First-principles data

fluorite ceric oxide, +1% isotropic strain within the (001) plane
functional: DFT (r2SCAN)
energy relative to the unstrained cell: 2.848 meV/atom
mean in-plane stress, positive in tension: 3.966 GPa

cubic WPdNi4 [F-43m]
functional: MS-PBEl
formation energy: -0.06 eV/atom

rhombohedral ordered Ge0.375Sn0.625 [R3m]
functional: hybrid DFT (HSE06)
volume: 30.6 Å³/atom

trigonal Ba3Au2Hg2As4 [P-3m1]
functional: DFT (r2SCAN)
lowest optical phonon at the zone centre (negative if imaginary): 23.11 cm⁻¹